DFT results

DFT (PBEsol) gives a nanosheet of MgSnSi2O6 (remark: doubtful) an ionization potential of 4.86 eV.
HSE06 hybrid DFT predicts that a (10-10) slab of trigonal InGa3Al2N6 (indium gallium aluminum nitride) (P31m) (14.5 Å thin film) has an ionization potential of 6.65 eV.
HISS predicts that a nanosheet of monoclinic PdSnSe4 (palladium tin selenide) (C2/m) (4-layer) has an ionization potential of 5.93 eV.
HSE06 hybrid DFT predicts that a (100) slab of tetragonal CdZn2SSe2 (I-4m2) (8.0 Å thin film) has an ionization potential of 6.23 eV.